Calculated properties

Task: estimate the DFT-r2SCAN result for the (101) face of ZnSrF4 (space group I41/a, No. 88) (outermost layer SrF, subsurface F).
Answer: surface energy 0.71 J m⁻²

Q: What does r2SCAN+rVV10 with HSE06 band edges give for interstitial Se in ScInSe2 (space group R3m) (remark: further charges may be stable)?
A: The (0/-) acceptor level above the valence band is 0.00 eV, the (0/-) acceptor level below the conduction band is 0.39 eV, the (-/2-) double acceptor level above the valence band is 0.01 eV and the (-/2-) double acceptor level below the conduction band is 0.39 eV.

Task: estimate the r2SCAN with HSE06 band edges result for an arsenic vacancy defect in chalcopyrite zinc germanium diarsenide (in the growth environment that most promotes this defect) (remark: further charges may be stable).
Answer: formation energy with the Fermi level at midgap 1.74 eV

Task: estimate the DFT-HSE06 result for the (01-120) face of Ga4CdSb4S (space group R3m, No. 160) (outermost layer Ga4Sb4, subsurface CdS, from the bulk band edges).
Answer: electron affinity (EA) 4.06 eV

Task: estimate the DFT-r2SCAN result for the (111) face of GaCr3 (space group Pm-3n, No. 223) (outermost layer a half layer of Cr, subsurface Ga).
Answer: out-of-plane displacement of outer chromium atoms (positive away from the slab centre) -0.14 Å

Task: estimate the DFT-r2SCAN result for the (010) face of Ti2Mg2BaO7 (space group Imm2, No. 44) (outermost layer O, subsurface 2 Mg, from the bulk band edges).
Answer: E_vac − E_VBM 6.07 eV

Q: What does DFT-r2SCAN give for a dilute tantalum dopant on a molybdenum site in Mo2C (molybdenum hemicarbide) (space group P-31m, No. 162) (remark: with a chemical potential of -0.02 eV for the replaced atom)?
A: The enthalpy of solution from the pure element is -0.96 eV.

Q: What does DFT-r2SCAN give for a boron dopant on a beryllium site adjacent to a beryllium vacancy defect in bromellite (beryllium monoxide) (remark: some electrons of B_Be–v_Be(-5) may be the host's own; B_Be–v_Be(-5) may not be converged)?
A: The metastable (4-/5-) transition level above the valence band is 8.41 eV.